LAK on r²SCAN geometries predicts that an O atom (bonded to 2 Ga and 1 Zn; 2.65 Å from the defect) at an O vacancy holding one H (charge +1; as H on metal; the missing O was bonded to 1 In, 2 Ga and 1 Zn; nearest metals Zn at 2.0 Å, Ga at 2.2 Å, In at 2.3 Å, Zn at 3.3 Å and Ga at 3.4 Å) in amorphous form of InGaZnO₄ (remark: such values missed their lab check; a learned potential made the glass; includes a lasting rearrangement of the glass) has an oxygen-17 quadrupolar coupling C_Q of 4.03 MHz.

LAK on r²SCAN geometries predicts that an O atom (bonded to 1 In, 1 Ga and 1 Zn; 2.92 Å from the defect) at an O vacancy holding one H (charge -1; as H on metal; the missing O was bonded to 1 In, 1 Ga and 2 Zn; nearest metals Ga at 1.7 Å, Zn at 2.1 Å, In at 2.5 Å, Zn at 2.9 Å and Zn at 3.5 Å) in amorphous 4:2:3 indium-gallium-zinc oxide (remark: such values missed their lab check; a learned potential made the glass; it may ionize in a larger cell; metals trap two of the electrons, and in HSE06 such forms are almost never as stable as charge +1) has an oxygen-17 quadrupolar coupling C_Q of 4.55 MHz.

r²SCAN gives an O atom (bonded to 2 In and 1 Ga; 3.15 Å from the defect) at interstitial H (charge -1; as H on metal; nearest metals Ga at 1.6 Å, Zn at 2.4 Å, In at 2.7 Å, In at 3.3 Å and In at 3.3 Å) in amorphous 2:1:1 indium-gallium-zinc oxide (remark: such values missed their lab check; a learned potential made the glass; usually not the lowest form at this charge) an oxygen-17 quadrupolar coupling C_Q of 5.24 MHz and an EFG asymmetry parameter η of 0.26.

HSE06 on r²SCAN geometries predicts that an O atom (bonded to 2 Ga and 1 Zn; 3.22 Å from the defect) at interstitial H (charge +1; as a hydroxyl; nearest metals Zn at 2.5 Å, Zn at 2.6 Å, Zn at 2.6 Å, Zn at 2.9 Å and Zn at 3.0 Å) in amorphous 1:1:2 indium-gallium-zinc oxide (remark: such values missed their lab check; a learned potential made the glass; includes a lasting rearrangement of the glass) has an oxygen-17 quadrupolar coupling C_Q of 6.38 MHz.

HSE06 on r²SCAN geometries gives an O atom (bonded to 3 In and 1 Zn; 2.88 Å from the defect) at interstitial H (charge -1; as H on metal; nearest metals In at 1.8 Å, In at 2.0 Å, Zn at 3.0 Å, Zn at 3.0 Å and Zn at 3.2 Å) in amorphous 1:1:4 indium-gallium-zinc oxide (remark: such values missed their lab check; a learned potential made the glass; usually not the lowest form at this charge; includes a lasting rearrangement of the glass) an oxygen-17 quadrupolar coupling C_Q of 2.46 MHz.

r²SCAN predicts that an O atom (bonded to 2 In and 2 Ga; 2.60 Å from the defect) at interstitial H (charge -1; as H on metal; nearest metals Ga at 1.6 Å, In at 1.8 Å, Ga at 3.3 Å, In at 3.3 Å and In at 3.5 Å) in amorphous In-Ga oxide (In:Ga = 1:1) (remark: such values missed their lab check; a learned potential made the glass; usually not the lowest form at this charge; includes a lasting rearrangement of the glass) has an oxygen-17 quadrupolar coupling C_Q of 2.01 MHz and an EFG asymmetry parameter η of 0.62.

HSE06 on r²SCAN geometries gives an O atom (bonded to 4 In; 4.00 Å from the defect) at interstitial H (charge +1; as a hydroxyl; nearest metals In at 2.6 Å, In at 2.6 Å, In at 2.9 Å, In at 3.2 Å and Ga at 3.4 Å) in amorphous In-Ga oxide (In:Ga = 2:1) (remark: such values missed their lab check; a learned potential made the glass) an oxygen-17 quadrupolar coupling C_Q of -3.65 MHz.

r²SCAN gives an O atom (bonded to 3 In and 1 Zn at 1.88 to 2.33 Å) in amorphous ternary oxide containing indium and zinc in a mole ratio of 5 to 1 (melt-quench model no. 1, without defects) (remark: such values missed their lab check; a learned potential made the glass) an oxygen-17 quadrupolar coupling C_Q of 3.71 MHz and an EFG asymmetry parameter η of 0.53.

LAK on r²SCAN geometries gives an O atom (bonded to 1 Ga and 3 Zn at 1.89 to 2.16 Å) in amorphous 1:3:6 indium-gallium-zinc oxide (melt-quench model no. 1, without defects) (remark: such values missed their lab check; a learned potential made the glass) an oxygen-17 quadrupolar coupling C_Q of -2.00 MHz.